Simulation summary

According to hybrid DFT (HSE06), a C vacancy near the interface of nitrided SiO2 on the polar faces of 4H-SiC (1.3 Å into the 4H-SiC from interface 1, the Si face, (0001), of 4H-SiC against nitrided SiO2, at a site bonded to 4 Si) (remark: one site in one model; this method missed its lab check) has an optical transition level for charge 0 → -1 above E_V of 4H-SiC of 3.36 eV, an ionic relaxation energy in charge state -1 after a vertical transition from charge state 0 of 0.56 eV, an optical transition level for charge -1 → 0 above E_V of 4H-SiC of 2.18 eV, an ionic relaxation energy in charge state 0 after a vertical transition from charge state -1 of 0.63 eV and a 1D configuration coordinate offset ΔQ, charge states 0/-1 of 1.8 amu^½ Å.